Computed values

Formula	Symmetry	Case	Functional	Remark	Result
Cr₁₂Ga₂Sn	I4/m, tetragonal	-	PBEsol	-	polycrystalline shear wave velocity 3.854 km/s; Debye temperature derived from elastic moduli 558.4 K
Mg₃SSe₂	Immm, orthorhombic	-	HISS	-	calculated direct gap E_g,dir 3.415 eV
Sc2SbTe	R-3m	Zr substituting for Sc, 1 in 14	HSE06	-	N(E) within ~0.4 eV of E_F 0.399 states/eV per atom
Ca6Zn5Sn	Immm	neutral Zn vacancy (site 2 of 3), 24-atom cell	PBEsol	-	N(E) within ~0.4 eV of E_F 0.573 states/eV per atom
Cu₂InFeSe₄(100) slab	I4̄2m, tetragonal	14.1 Å film	HSE06	-	net magnetization 0.5 μB per atom
Rb2CuTaS4	Fddd	(100) surface, 5.5 Å film	HSE12s+SOC	-	EA 3.5 eV
Hf₅MoN₆(101̄0) slab	P6̄2m, hexagonal	4.6 Å film	rev-vdW-DF2	-	work function 3.8 eV
LaY₂In₉	P4/mmm, tetragonal	Sc(Y), 1 in 4	r2SCAN+SOC	doubtful: it includes the strain energy of another functional's geometry	substitutional energy 0.6 eV
Sr₂RuGa₃(101̄0) slab	P6₃/mmc, hexagonal	14.9 Å film	BEEF-vdW	-	work function 2.6 eV
V₃Se₄	C2/m, monoclinic	-	SCAN	-	N(E) within ~0.4 eV of E_F 0.426 states/eV per atom; electron spin polarization in an energy window around E_F 14.44 %; largest local spin magnetic moment μ_spin 2.248 Bohr magnetons
PtAgO₂	P2/m, monoclinic	-	MN12-SX	-	calculated largest gap near E_F 1.803 eV; calculated energy gap between occupied and unoccupied states 1.803 eV
FrPbF₃	R3c, rhombohedral	-	DD-r2SCANH	-	calculated largest gap near E_F 5.975 eV; calculated energy gap between occupied and unoccupied states 5.975 eV
NbV₅W₄	P4/mmm, tetragonal	-	PBEsol	without LO-TO splitting	top zone-centre optical mode 321 cm^-1
ScTe	P6₃/mmc, hexagonal	S(Te) (site 2 of 2), 25% S	r2SCAN	doubtful: the average over energy may be far from the value at the Fermi level itself, and can even change the other way	N(E) within ~0.4 eV of E_F 0.684 states/eV per atom
U₂SbN₂(112̄0) slab	P3̄m1, trigonal	3.8 Å film	r2SCAN	-	surface energy per unit area 1.1 J m-2
cubic Nb₃Sn	-	Bi(Sn), 1 in 8	r2SCAN	-	N(E) within ~0.4 eV of E_F 1.065 states/eV per atom
CoZnSnO₄	Imma, orthorhombic	Sn(Co)⁰, 28-atom cell	PBE0	doubtful: the moment doesn't fit the electron count, so bands are partly filled on this k-mesh	total magnetic moment per cell 7.75 Bohr magnetons; largest local spin magnetic moment μ_spin 2.634 Bohr magnetons
V₃GaO₈	Cm, monoclinic	Ti(V) (site 1 of 3), 11.1% Ti	vdW-DF	-	total magnetic moment per cell 5 Bohr magnetons; largest local spin magnetic moment μ_spin 0.960 Bohr magnetons
CuInTe₂	I4̄2d, tetragonal	Fe(In), 1 in 8	PET-OMat-S (machine-learned potential)	-	substitutional energy 1.4 eV
ScCr₂Ga₄	I4/mmm, tetragonal	-	r2SCAN	-	N(E) within ~0.2 eV of E_F 0.454 states/eV per atom; electron spin polarization in an energy window around E_F 12.32 %; largest local spin magnetic moment μ_spin 1.035 Bohr magnetons
Co₂Pt₂NiAl(110) slab	P4mm, tetragonal	7.6 Å film	LDA	doubtful: it includes the strain energy of another functional's geometry	surface energy per unit area 2.8 J m-2
ZrWCoSi₂	I4̄m2, tetragonal	V(Si)⁰, 25-atom cell	AM05	-	N(E) within ~0.4 eV of E_F 0.893 states/eV per atom; total magnetic moment per cell 0.002 Bohr magnetons; largest local spin magnetic moment μ_spin 0.000 Bohr magnetons
YScPt(101̄0) slab	P6̄2m, hexagonal	6.1 Å film	PBEsol	-	N(E) within ~0.2 eV of E_F 1.591 states/eV per atom
Ba₂Ga₃Si	P6̄m2, hexagonal	-	SevenNet-l3i5 (machine-learned potential)	without LO-TO splitting	top zone-centre optical mode 241 cm^-1
Ag4Zn	C2/m	Cu substituting for Zn, 1 in 7	vdW-DF2	doubtful: it includes the strain energy of another functional's geometry	substitutional energy 0.1 eV
In₂AuCoSb₂	-	(11-20) film, about 9 Å thick (on the ordered crystal's own axes)	r2SCAN	-	N(E) within ~0.2 eV of E_F 0.539 states/eV per atom
Fe₂Ge₃	P4̄c2, tetragonal	V(Ge)⁰ (4-fold site), 40-atom cell	PBEsol	-	total magnetic moment per cell 3.926 Bohr magnetons; largest local spin magnetic moment μ_spin 1.694 Bohr magnetons
YB6	Pm-3m	Al substituting for B, 1 in 24	HSE06	-	N(E) within ~0.4 eV of E_F 0.119 states/eV per atom
ZrMnZn₂Cu₂	Imm2, orthorhombic	-	PBEsol	-	average distance d_avg from Cu to the 6 nearest atoms 2.454 Å
Nb3Cr3C	Fd-3m	W substituting for Cr (6-fold site), 1 in 12	r2SCAN	-	unit cell dimension a 11.55 Å; ⟨d⟩ from the doped site to its 6 NNs 2.533 Å; relative change in volume per atom 1.290 %
MgZrPtPd	F4̄3m, cubic	Cu(Mg), 1 in 8	r2SCAN+SOC	-	substitutional energy 1.0 eV
Ag₂Te₂S	P1̄, triclinic	Bi(Te) (next to 3 Ag and 1 Te), 1 in 12	r2SCAN	-	N(E) within ~0.4 eV of E_F 0.370 states/eV per atom